{"compound": "monoclinic CrCu₂O₄Sc", "space_group": "C2/m", "method": "AM05+U", "magnetic moment [μ_B/atom]": 0.00}
{"compound": "monoclinic AgCd₂Zn", "space_group": "Pm", "method": "hybrid DFT (HSE06)", "calculated band gap [eV]": 0.00}